DFT results

L10 NiCu (P4/mmm), +1% uniaxial strain along [110]
functional: DFT (LDA)
mean Fermi velocity: 2.932 10⁵ m/s
energy relative to the unstrained cell: 0.348 meV/atom
uniaxial stress, positive in tension: 1.194 GPa